DFT results

At the r2SCAN level, hexagonal LaThIr6B4 (lanthanum thorium iridium boride) (P6/mmm, No. 191) (remark: doubtful) shows an energy of mixing from ThIr3B2 and LaIr3B2 in the P6/mmm structure of -3.346 meV/atom.